Computed values

Formula & Space group & Theory & Result \\
\hline
Cd$_3$O$_8$Sc$_2$Sn & Cm, #8 & r²SCAN & atomic volume 14.0 Å³ per atom \\
B$_2$C$_6$Rb & Amm2, #38 & PBE & N(E) within ~0.2 eV of E$_F$ 0.231 states/eV per atom \\